At the PBEsol+DMFT level, TiPd3Zn2 (space group P4/mmm) shows a largest paramagnetic-state d-shell local moment at long times of 0.394 Bohr magnetons, a maximum equal-time d-shell moment of 1.690 Bohr magnetons and a QP mass enhancement of 1.292. At the PBEsol+DMFT level, NdFe2Si2 (space group I4/mmm) shows a largest paramagnetic-state d-shell local moment at long times of 0.328 Bohr magnetons, a maximum equal-time d-shell moment of 1.718 Bohr magnetons and a QP mass enhancement of 1.377. According to PBEsol+DMFT, a (001)-oriented NiBiSe surface (space group P213) (slab thickness = 6.1 Å) has a largest paramagnetic-state d-shell local moment at long times of 0.031 Bohr magnetons and a maximum equal-time d-shell moment of 0.997 Bohr magnetons. According to PBEsol+DMFT, orthorhombic TiNiSi (space group Pnma) has a largest paramagnetic-state d-shell local moment at long times of 0.087 Bohr magnetons, a maximum equal-time d-shell moment of 1.624 Bohr magnetons and a QP mass enhancement of 1.193. According to PBEsol+DMFT, a (11-20)-oriented BaV2F6 surface (space group P-31m) (slab thickness = 11.0 Å) (remark: not the ground state) has a largest paramagnetic-state d-shell local moment at long times of 2.970 Bohr magnetons and a maximum equal-time d-shell moment of 3.004 Bohr magnetons. According to PBEsol+DMFT, NaH3Co2Mo2O10 (space group C2/m) has a largest paramagnetic-state d-shell local moment at long times of 2.859 Bohr magnetons and a maximum equal-time d-shell moment of 2.887 Bohr magnetons. At the PBEsol+DMFT level, a bismuth-for-manganese substitution in Cs2MnBr6 (space group Fm-3m) (1/4 substitution) shows a largest paramagnetic-state d-shell local moment at long times of 3.442 Bohr magnetons and a maximum equal-time d-shell moment of 3.643 Bohr magnetons. According to PBEsol+DMFT, a lead-for-vanadium substitution in Ca3VN3 (space group Cmcm) (1/4 substitution) has a largest paramagnetic-state d-shell local moment at long times of 0.424 Bohr magnetons and a maximum equal-time d-shell moment of 1.630 Bohr magnetons.